## Zr2Se3S, 2D sheet, biaxial in-plane strain ε = +1.5%
MS2 results
harmonic mean of the directional hole effective masses: 0.224 m₀
strain energy: 4.086 meV atom⁻¹
average in-plane stress σ2D (+ tensile, − compressive): 1.202 N/m

## monoclinic ZnCdMg2O4 (Pm)
r2SCAN results
remark: doubtful
harmonic mean of the directional hole effective masses: 0.885 m₀

## cubic PtRbCsCl6 (F-43m), at a pressure of 4 GPa
PBE results
harmonic mean of the directional hole effective masses: 2.702 m₀

## beta-SiBr4, biaxially strained by +1% in the (100) plane
LDA results
harmonic mean of the directional hole effective masses: 2.172 m₀

## trigonal ZnPb2SeTe2 (P3m1)
PBE results
harmonic mean of the directional hole effective masses: 0.549 m₀

## orthorhombic NbPb2ScO6 (Amm2)
vdW-DF results
harmonic mean of the directional hole effective masses: 0.613 m₀

## orthorhombic ScSbO4 (Cmmm), applied [001]–[010] shear of +1.8%
LDA results
harmonic mean of the directional hole effective masses: 1.681 m₀

## cubic TaScSn2O6 (Fm-3m), at a pressure of 20 GPa
PBEsol results
harmonic mean of the directional hole effective masses: 0.324 m₀

## orthorhombic SiO2 (Pna2_1), applied [100]–[010] shear of +2.25%
PBEsol results
harmonic mean of the directional hole effective masses: 2.774 m₀
strain energy: 0.756 meV atom⁻¹
shear component of the stress tensor: 0.830 GPa

## rhombohedral AlFe2BiO6 (R3)
revPBE results
harmonic mean of the directional hole effective masses: 1.462 m₀
largest local spin magnetic moment μ_spin: 3.849 μB

## Sc4InN5 (C2/m)
PBEsol results
harmonic mean of the directional hole effective masses: 0.512 m₀

## tetragonal TaAlBa2O6 (P4/mmm), biaxially strained by +2% in the (001) plane
PBEsol results
remark: doubtful
harmonic mean of the directional hole effective masses: 1.341 m₀